Q: What does DFT (r2SCAN) give for Sn located at the coincidence interface formed by Ru(0001) and the Al-terminated α-Al2O3(0001) surface (most stable site, one solute atom per 0.76 nm², matched at 3:1 surface cells, rotated by 30°, Al2O3 strained by -1.6% and -1.6%) (remark: an idealized interface, with no sites tried inside the Al2O3; a lower structure may exist; a lower, rearranged form isn't counted)?
A: The distance from the Sn solute to the nearest Ru atom is 2.68 Å, the Q_Bader(Sn solute) is 0.73 e and the V_Vor(Sn solute) is 14.6 Å³.